DFT results

Crystal & Symmetry & Functional & Remark & Excess enthalpy over a mechanical mixture of P-62m Ca3AuIn3Ge2 and P-62m Ca3AuIn3Si2 [meV atom⁻¹] \\
\hline
Ca3AuIn3SiGe & P-6 & MS2 & doubtful: it includes the strain energy of another functional's geometry & 0.456 \\